{"compound": "Pt-Pd-Fe compound Pt2PdFe9", "space_group": "#123", "system": "uniaxially strained by -1.5% along [001], zero transverse strain", "method": "DFT (PBEsol)", "avg. NN distance r_NN [Å]": 2.576, "shortest Fe–neighbor distance in the first coordination shell [Å]": 2.573, "distance from iron to the furthest atom in its first coordination sphere [Å]": 2.598}
{"compound": "ordered Mg0.2Zn0.8O", "space_group": "#71", "method": "DFT (PBEsol)", "electron band mass [mₑ]": 0.21}
{"compound": "LaScAl2O6 (lanthanum scandium aluminum oxide)", "space_group": "#123", "system": "[100]–[001] shear strain: +1.5%", "method": "AM05", "theoretical smallest direct gap [eV]": 2.191}
{"compound": "Ir-Ag-Cu compound Ir3AgCu2", "space_group": "#156", "system": "ε_biax = +0.5% in the (10-10) plane", "method": "MACE-MPA-0 (machine-learned potential)", "average volume per atom [Å^3/atom]": 14}
{"compound": "Y3Li4Ge4 (yttrium lithium germanide)", "space_group": "#71", "system": "in the unit cell of Y3Cu4Ge4", "method": "MS-PBEl", "electronic density of states near the Fermi level (within about 0.4 eV) [states/eV per atom]": 0.225}
{"compound": "Co-Mn-Pd compound Co2MnPd", "space_group": "#129", "method": "r2SCAN meta-GGA", "remark": "doubtful; without LO-TO splitting", "highest-frequency Γ mode without LO–TO splitting [1/cm]": 290}
{"compound": "CH8N4O4S", "space_group": "P-1", "method": "HSE06+D3(BJ)", "remark": "doubtful", "hole effective mass (harmonic mean over directions) [mₑ]": 4.466}
{"compound": "SnBr2 (tin bromide)", "space_group": "#62", "system": "-1.5% strain applied along the [001] axis", "method": "r2SCAN+rVV10", "E_strained − E_unstrained [meV atom⁻¹]": 0.281, "uniaxial stress σ (positive in tension) [GPa]": -0.185}
{"compound": "La-Mn-Al compound LaMnAl6", "space_group": "#123", "method": "r2SCAN meta-GGA", "elastic stiffness constant C13 [GPa]": 58.99, "elastic stiffness constant C33 [GPa]": 121.3, "elastic stiffness constant C44 [GPa]": 41.96, "max. atomic spin moment m_s [μB]": 3.055, "orbital moment of the most magnetic element [μB]": 0.006, "Hill-averaged Poisson ratio": 0.269}
{"compound": "Al2CoMnPd2Ti2", "space_group": "#115", "method": "HSE06 hybrid DFT", "electronic density of states near the Fermi level (within about 0.2 eV) [states/eV per atom]": 0.175, "spin polarization near E_F [%]": 62.21}
{"compound": "orthorhombic Cl2Pb", "system": "[010]–[100] shear strain: +0.75%", "method": "evGW@r2SCAN", "theoretical smallest direct gap [eV]": 5.923, "expt.": "unstrained Cl2Pb (orthorhombic, Pnma): band gap = 4.88 eV (298 K)"}
{"compound": "AlO2SY", "space_group": "#99", "method": "DFT (PBEsol)", "lowest ω_opt(Γ) (< 0 if imaginary) [1/cm]": 205.1, "mean clamped-ion dielectric constant": 4.668, "strong-absorption onset (α = 10 μm⁻¹) [eV]": 4.425, "optical reflectivity at a wavelength of 589 nm [%]": 15.98, "refractive index at 589 nm": 2.332, "k at 589 nm": 0.000}